Simulation summary

Nb(110) with 7.3 F per nm² on its terrace, etch step *NbOF + *F → NbOF2(g) (the Nb is an adatom, and takes F from the terrace), 1.23 nm² cell by r2SCAN+rVV10 => interatomic Nb-F distance in the activated complex (bond made by the reaction) 2.65 Å, length of the shortest of 3 scissile Nb-F bonds in the transition-state geometry 2.10 Å, length of the longest of 3 scissile Nb-F bonds in the transition-state geometry 3.61 Å, lower bound on the imaginary frequency of the transition state 195 cm^-1